Calculated properties

A (110) film of TlAgTiMg (approximately 10 Å thick, with In on the outermost Tl sites) was studied in DFT (PBE), where its magnetic moment per atom equals 0.1 Bohr magnetons per atom.
oP10-FeB4(010) (film thickness 5.3 Å) was studied in DFT (PBEsol) (remark: doubtful), where its mean NN distance equals 1.728 Å, its film thickness measured between the outermost atomic centers equals 4.635 Å and its minimum atomic pair distance r_min equals 1.619 Å.